Q: What does N12 give for CoSnSi (F-43m)?
A: The bulk modulus is 143 GPa.

Task: estimate the HISS+SOC result for Re3Si4 (I4/mmm) (at 4 GPa).
Answer: theoretical band gap 0.0 eV

Task: estimate the r²SCAN result for Al3PSb2 (I-4m2) (+1% biaxial strain in the (110) plane).
Answer: volume 26 Å³/atom

Q: What does SevenNet-l3i5 (machine-learned potential) give for La3Zn2Si (P4/mmm)?
A: The bulk modulus is 53 GPa.